Computed values

When triclinic Zn3CdO2SeS (P1) is calculated with PBEsol+U (remark: doubtful: it includes the strain energy of another functional's geometry), the energy of mixing from Zn3CdO2S2 and Zn3CdO2Se2 in the C2 structure is 4.786 meV/atom.